1. Mo(N(CH3)2)4* → Mo(N(CH3)2)3* + N(CH3)2* step on O-covered Mo(321) (10.8 O atoms per nm²), 1.67 nm² surface supercell: RPBE//rev-vdW-DF2 (remark: the layer rearranges into a higher form than its reference, and a lower one may exist; the barrier may be far too high, as the path may not begin at the reactant's lowest pose) energy barrier for the surface reaction from the adsorbed initial state 0.75 eV
2. reaction Ti(N(CH3)2)2Cl2* → Ti(N(CH3)2)2Cl* + Cl* on Al-terminated γ-TiAl(110) precovered with 5.8 C2H5 per nm², 1.37 nm² surface supercell: RPBE//rev-vdW-DF2 (remark: the surface itself rearranges; the barrier may be too high, as the path starts above the reactants' lowest state; may include the slab's own magnetism; the program warned about an electronic state; the layer rearranges into a higher form than its reference, and a lower one may exist; may include a further rebuilding of the surface; the reactant is unbound in this method, so this means little) energy barrier for the surface reaction from the adsorbed initial state 2.36 eV
3. the reaction AlH2(dmap)* → AlH(dmap)* + H* on Al-terminated NiAl(100), dmap: 1-dimethylamino-2-propoxide: r²SCAN+rVV10//rev-vdW-DF2 (remark: the same calculation in rev-vdW-DF2 missed its lab check) energy barrier for the surface reaction from the adsorbed initial state 0.63 eV, ETS − E(gas-phase reactant) -3.04 eV
4. surface reaction Hf(NH2)F_ads → HfF_ads + NH2_ads at the Hf/N-terminated (100) surface of HfN: optB88-vdW//rev-vdW-DF2 (remark: the same calculation in rev-vdW-DF2 missed its lab check) energy barrier for the surface reaction from the adsorbed initial state 1.49 eV
5. SiH2I2_ads → SiHI2_ads + H_ads on silicon-terminated Mo5Si3(110): r²SCAN+rVV10//rev-vdW-DF2 (remark: the same calculation in rev-vdW-DF2 missed its lab check; it probably has a faster way to split; further bonds break past the saddle) energy barrier for the surface reaction from the adsorbed initial state 0.97 eV, ETS − E(gas-phase reactant) -1.13 eV
6. the reaction SiH3N(CH3)2* → N(CH3)2* + SiH3* on Si-terminated HfSi(210) (axes b < c < a): r²SCAN+rVV10//rev-vdW-DF2 (remark: the same calculation in rev-vdW-DF2 missed its lab check) energy barrier for the surface reaction from the adsorbed initial state 0.63 eV, ETS − E(gas-phase reactant) -1.27 eV
7. the reaction AlCl3I* → AlCl3* + I* on Al/Cu-terminated θ-CuAl2(101): rev-vdW-DF2 (remark: this method missed its lab check) energy barrier for the surface reaction from the adsorbed initial state 0.00 eV
8. reaction HCO* → CH* + O* on Al-terminated D023-ZrAl3(110): RPBE//rev-vdW-DF2 energy barrier for the surface reaction from the adsorbed initial state 0.31 eV
9. the reaction SiH3CH3* → CH3* + SiH3* on Mo/Si-terminated tetragonal MoSi2(110): rev-vdW-DF2 (remark: this method missed its lab check) energy barrier for the surface reaction from the adsorbed initial state 1.11 eV, ETS − E(gas-phase reactant) -0.26 eV
10. cleavage of Si2Cl6* to 2 SiCl3* on Co/Si-terminated CoSi(100) at 2.6 CH2CHCH2 nm⁻² precoverage, 1.17 nm² surface supercell: RPBE//rev-vdW-DF2 (remark: it may split as it lands; the reactant is unbound in this method, so this means little) energy barrier for the surface reaction from the adsorbed initial state 1.72 eV
11. reaction MeCpH* → (MeCp)* + H* on Si-terminated ZrSi2(021) (axes c < a < b), MeCpH: 1-methylcyclopentadiene: RPBE//rev-vdW-DF2 energy barrier for the surface reaction from the adsorbed initial state 0.64 eV, ETS − E(gas-phase reactant) 0.57 eV
12. elementary step CH3CCCCH2* → CH3CC* + CH2C* over the Al/Rh termination of RhAl(110) after deposition of 15.8 Al atoms per nm², 1.01 nm² surface supercell: RPBE//rev-vdW-DF2 (remark: the surface itself rearranges; only an estimate, as no saddle converged) energy barrier for the surface reaction from the adsorbed initial state 1.79 eV, transition-state energy relative to the separately adsorbed products 1.11 eV
13. the reaction Ru(CH3)Cl3* → RuCl3* + CH3* on Al/Ru-terminated RuAl(110): optB88-vdW//rev-vdW-DF2 (remark: the same calculation in rev-vdW-DF2 missed its lab check) energy barrier for the surface reaction from the adsorbed initial state 0.70 eV
14. reaction C5H6* → C5H5* + H* on the Al-terminated Ni2Al3(10-11) surface: rev-vdW-DF2 (remark: this method missed its lab check) energy barrier for the surface reaction from the adsorbed initial state 0.77 eV, ETS − E(gas-phase reactant) -1.22 eV
15. elementary step CH3CH(CH3)OH* → CH3C(CH3)OH* + H* on CH3-covered Ru(0001) with 5.9 preadsorbed CH3 per nm², 1.02 nm² surface supercell: r²SCAN+rVV10//rev-vdW-DF2 (remark: the same calculation in rev-vdW-DF2 missed its lab check on clean surfaces' barriers) energy barrier for the surface reaction from the adsorbed initial state 1.32 eV, ETS − E(gas-phase reactant) 0.62 eV, ΔΔE_TS (covered − clean, each vs. gas phase) 0.94 eV
16. reaction Rh(MeCp)(chd)* → Rh(MeCp)* + chd* on Rh(111) precovered with 7.6 O per nm², 1.57 nm² cell, chd: 1,3-cyclohexadiene: optB88-vdW//rev-vdW-DF2 (remark: the same calculation in rev-vdW-DF2 missed its lab check on clean surfaces' barriers; includes a transfer of charge that depends on the cell, and is probably overstated; the layer has a lower arrangement that the search missed; the search may have missed a lower arrangement of the layer; DFT didn't follow the whole path) energy barrier for the surface reaction from the adsorbed initial state 0.65 eV
17. the reaction TiCpCl2* → TiCl2* + (Cp)* on Si/Ti-terminated Ti5Si3(0001): optB88-vdW//rev-vdW-DF2 (remark: the same calculation in rev-vdW-DF2 missed its lab check; the program warned about an electronic state; an adsorbate's ring lies on the surface, and has nearly left its metal) energy barrier for the surface reaction from the adsorbed initial state 0.70 eV
18. breakup of surface-bound ScCl3 into an adsorbed ScCl2 fragment and one chlorine adatom on the scandium/silicon-terminated (010) face of ScSi (c the shortest axis, b the longest): rev-vdW-DF2 (remark: this method missed its lab check) energy barrier for the surface reaction from the adsorbed initial state 0.79 eV, ETS − E(gas-phase reactant) -3.20 eV
19. surface reaction SiFCH3(ads) → SiCH3(ads) + F(ads) on C49-TiSi2(021) with Si termination (lattice parameters a < c < b): optB88-vdW//rev-vdW-DF2 (remark: the same calculation in rev-vdW-DF2 missed its lab check) energy barrier for the surface reaction from the adsorbed initial state 0.61 eV
20. splitting of surface-bound AlI3 into surface-bound AlI2 and I on the Al/Sc-terminated (111) face of Al3Sc already carrying 8.6 adsorbed chlorine atoms per square nanometer, 1.16 nm² surface supercell: rev-vdW-DF2 (remark: this method missed its lab check on clean surfaces' barriers; the saddle has no imaginary mode on a rigid slab) energy barrier for the surface reaction from the adsorbed initial state 0.92 eV
21. elementary step Ta(CH3)3Cl2* ⟶ Ta(CH3)2Cl2* + CH3* on Al3Ta(110) (Al termination) precovered with 7.2 CH3/nm², 1.4 nm² surface supercell: r²SCAN+rVV10//rev-vdW-DF2 (remark: the same calculation in rev-vdW-DF2 missed its lab check on clean surfaces' barriers; the layer has a lower arrangement that the search missed; the barrier may be too high, as the path starts above the reactants' lowest state; the layer rearranges into a higher form than its reference, and a lower one may exist; a lower path may have been missed; only an estimate, as no saddle converged; DFT didn't follow the whole path) energy barrier for the surface reaction from the adsorbed initial state 1.49 eV, ETS − E(gas-phase reactant) 1.03 eV
22. splitting of surface-bound SiH2I2 into surface-bound SiHI2 and H on the Ni/Si-terminated (111) face of NiSi already carrying 8.6 CO adsorbates per square nanometer, 1.16 nm² surface supercell: optB88-vdW//rev-vdW-DF2 (remark: the same calculation in rev-vdW-DF2 missed its lab check on clean surfaces' barriers; the surface itself rearranges; it may split as it lands; the layer rearranges into a higher form than its reference, and a lower one may exist; the barrier may be too low, as DFT didn't follow the whole path) energy barrier for the surface reaction from the adsorbed initial state 2.04 eV
23. reaction SiH3CH3* → CH3* + SiH3* on Si-terminated tetragonal WSi2(112) precovered with 4.8 CH3 per nm², 1.24 nm² surface supercell: r²SCAN+rVV10//rev-vdW-DF2 (remark: the same calculation in rev-vdW-DF2 missed its lab check on clean surfaces' barriers; the surface itself rearranges; the layer rearranges into a higher form than its reference, and a lower one may exist; DFT didn't follow the whole path; further bonds break past the saddle) energy barrier for the surface reaction from the adsorbed initial state 1.74 eV, transition-state energy relative to the separately adsorbed products 0.96 eV, ETS − E(gas-phase reactant) 1.51 eV, ΔΔE_TS (covered − clean, each vs. gas phase) 0.64 eV
24. elementary reaction Ir(acac)3(ads) → Ir(acac)2(ads) + acac(ads) on the Ir(100) surface, acac: acetylacetonate: RPBE//rev-vdW-DF2 (remark: DFT didn't follow the whole path; the reactant is unbound in this method, so this means little) energy barrier for the surface reaction from the adsorbed initial state 1.84 eV